DFT results

According to LDA, orthorhombic URuB₄ [Cmmm] (uniaxial [001] strain of +1%) has a DOS within ~0.4 eV of EF of 0.980 states/eV per atom. According to rMS-RPBEl, trigonal Co₆NiTa₂V₂ [P3m1] (biaxially strained by -3% in the (0001) plane) has a DOS within ~0.4 eV of EF of 0.795 states/eV per atom. According to SCAN, tetragonal Nb₃WFe₂ [P4/mmm] (FM spin arrangement) has a DOS within ~0.4 eV of EF of 0.757 states/eV per atom, a spin polarisation of the electronic states near the Fermi level of 19.11 % and a largest local spin magnetic moment μ_spin of 1.989 μB. At the PBEsol level, rhombohedral SnC₁₂Si [R3m] shows a DOS within ~0.4 eV of EF of 0.099 states/eV per atom. According to PBEsol, rhombohedral Ag₃Mn₃VS₈ [R-3m] has a DOS within ~0.4 eV of EF of 0.555 states/eV per atom, a spin polarisation of the electronic states near the Fermi level of 17.59 %, a modulus of rigidity (Hill average) of 13.98 GPa, a Hill Young's modulus EH of 38.95 GPa, an elastic constant C11 of 94.99 GPa and an elastic constant C12 of 19.20 GPa. According to optB86b-vdW, orthorhombic V₁₁Co [Immm] (uniaxial [001] strain of +2.4%) has a DOS within ~0.4 eV of EF of 1.326 states/eV per atom. According to HSE06, SnPt2MoTe8 [P2/m] has a DOS within ~0.4 eV of EF of 0.299 states/eV per atom. According to r²SCAN, ZrRuSi [P21/m] has a DOS within ~0.4 eV of EF of 0.554 states/eV per atom and a total energy with respect to the P-62m structure of 61.91 meV per atom. At the HSE06 level, trigonal Hf₆PdSn [P3] shows a DOS within ~0.4 eV of EF of 0.639 states/eV per atom. According to PBEsol, monoclinic Y₄SiGeTe₂ [P2/m] has a DOS within ~0.4 eV of EF of 0.249 states/eV per atom. According to HSE06, monoclinic Mg₂AgAu₃Cd₁₀ [Cm] has a DOS within ~0.4 eV of EF of 0.252 states/eV per atom. At the r²SCAN level, cubic Hf₄NiPd₇Sn₄ [P-43m] shows a DOS within ~0.4 eV of EF of 0.388 states/eV per atom. According to r²SCAN, monoclinic ZrMo₂Se₈ [C2/m] has a DOS within ~0.4 eV of EF of 0.507 states/eV per atom. According to r2SCAN-L, orthorhombic Co₅Al₆ [Immm] has a DOS within ~0.4 eV of EF of 0.437 states/eV per atom. At the OFR2 level, tetragonal SrTa₇O₉ [P4/mmm] shows a DOS within ~0.4 eV of EF of 0.211 states/eV per atom. According to rMS-RPBEl, trigonal PtTeSe [P-3m1] has a DOS within ~0.4 eV of EF of 0.348 states/eV per atom. According to rev-vdW-DF2, Zr2TiPtSe8 [P2/m] (at 4 GPa) has a DOS within ~0.4 eV of EF of 0.286 states/eV per atom. At the r²SCAN level, IrPd2 [Pnma] (on the lattice of CoPd2) shows a DOS within ~0.4 eV of EF of 1.264 states/eV per atom. According to r²SCAN, CaMnRuSi2 [I-4m2] (spins up-up-down) has a DOS within ~0.4 eV of EF of 0.532 states/eV per atom, a spin polarisation of the electronic states near the Fermi level of -4.33 % and a largest local spin magnetic moment μ_spin of 3.034 μB. According to r²SCAN, monoclinic Ca₄PtAg [C2/c] (biaxially strained by +0.8% in the (001) plane) has a DOS within ~0.4 eV of EF of 0.602 states/eV per atom, a strain energy of 0.606 meV per atom and an average in-plane stress (σxx + σyy)/2 (tensile > 0) of 0.456 GPa. According to PBEsol, Ba2IrScO6 [I4/mmm] has a DOS within ~0.4 eV of EF of 0.556 states/eV per atom and a largest local spin magnetic moment μ_spin of 0.000 μB. At the BEEF-vdW level, monoclinic Y₈Te₃ [C2/m] shows a DOS within ~0.4 eV of EF of 1.096 states/eV per atom. According to r2SCAN+rVV10, orthorhombic Rh₅PtAl₆ [Cmmm] has a DOS within ~0.4 eV of EF of 0.306 states/eV per atom. At the r2SCAN+D3(BJ) level, monoclinic WV₂SnS₈ [P2/m] shows a DOS within ~0.4 eV of EF of 0.510 states/eV per atom, a spin polarisation of the electronic states near the Fermi level of 43.86 % and a largest local spin magnetic moment μ_spin of 1.542 μB.